First-principles data

Crystal  Case  Theory  Remark  A$_{iso}$(¹³C) [MHz]  Axial component b of the carbon-13 hyperfine tensor (A∥ = a + 2b) [MHz]
3C-SiC  H in an interstitial position neighboring a Si vacancy (H$_{\mathrm{i}}$–V$_{\mathrm{Si}}$), 3C polytype, charge -1, spin 1, about C3v symmetry, nucleus: C with 4 Si at 1.88 to 1.91 Å, 2.97 Å from the atom with the most spin, mean of 6 alike  r²SCAN on HSE06 geometries  in a test radical the isotropic part was over 25% off the all-electron value  7.89  1.87